Calculations on SrZrN₂ in I4₁/amd, tetragonal with DFT-r2SCAN yield a mean Bader charge (Sr) of 1.41 e, a mean Bader charge (Zr) of 2.27 e and a mean Bader charge (N) of -1.84 e. Calculations on AgTeO₃ in P2₁/m, monoclinic with r2SCAN shifted to the HSE06 gap yield a refractive index at long wavelengths of 2.16, an electronic permittivity of 4.68, a refractive index at 589 nm of 2.25, a birefringence at long wavelengths of 0.073, a birefringence at 589 nm of 0.097 and a Abbe number of 15. Calculations on Rb2AgLuF6 in I4/m with DFT-r2SCAN yield a formation energy of -3.2 eV per atom. Calculations on CsK₄Hg₃F₁₂ in Im3̄, cubic with DFT-r2SCAN yield a volume of 20 Å³ per atom. With DFT-r2SCAN, we obtain for Zr₅S₄ in I4/m, tetragonal an interband ε2 (3 eV) of 8.8 and an interband ε2 (5 eV) of 6.1. With DFT-r2SCAN, we obtain for Pd6GaSn2 in P-62m a resistivity times mean free path along worst axis of 13.4 ×10⁻¹⁶ Ω m². Calculations on Mn₂CrO₆ in P3̄1m, trigonal with r2SCAN+U yield a site moments (Cr) of 2.08 μB and a site moments (O) of -0.12 μB. With r2SCAN + SOC, we obtain for NaLaIn2Cl6 in R3 a valence spin splitting of 4 meV, a conduction spin splitting of 32 meV and a conduction spin splitting coefficient α of 0.22 eV Å. Calculations on NbAuZnAl in Pmmm, orthorhombic with DFT-r2SCAN yield a mean Bader basin volume (Nb) of 16.3 Å³, a mean Bader basin volume (Au) of 23.1 Å³, a mean Bader basin volume (Zn) of 13.6 Å³ and a mean Bader basin volume (Al) of 10.8 Å³. With DFT-r2SCAN, we obtain for Ti₃Zn in I4/mmm, tetragonal a states at the Fermi level of 0.87 per eV per atom. With DFT-r2SCAN, we obtain for Sc₃Zr₃RhTe₂ in P6̄2m, hexagonal an elastic constant (C11) of 164 GPa, an elastic constant (C12) of 81.5 GPa, an elastic constant (C13) of 56.9 GPa, an elastic constant (C33) of 150 GPa and an elastic constant (C44) of 62.1 GPa. Calculations on NaMgIrH₄ in P2₁/m, monoclinic with DFT-r2SCAN yield a mean Bader charge (Na) of 0.85 e, a mean Bader charge (Mg) of 1.65 e, a mean Bader charge (Ir) of -0.82 e and a mean Bader charge (H) of -0.42 e. Calculations on Sr₂LaNbO₆ in P2₁/c, monoclinic with DFT-r2SCAN yield an elastic constant (C46) of 9.4 GPa. Calculations on Rb₃Y₃PaSe₈ in R3̄m, rhombohedral with DFT-HSE06 yield a computed band gap of 2.1 eV. With DFT-r2SCAN, we obtain for V2RhPt9 in P4/mmm a plasma frequency of 4.14 eV, a rms Fermi velocity of 3.03 ×10⁵ m/s, a resistivity times mean free path of 9.81 ×10⁻¹⁶ Ω m², a lowest plasma frequency of 3.11 eV, a highest plasma frequency of 4.57 eV and a resistivity times mean free path along best axis of 8.22 ×10⁻¹⁶ Ω m². With r2SCAN+rVV10, we obtain for TlScGeSe₃ in P2₁/m, monoclinic a nearest neighbours (Ge–Se) of 2.46 Å, a nearest neighbours (Sc–Se) of 2.67 Å and a nearest neighbours (Tl–Se) of 3.18 Å.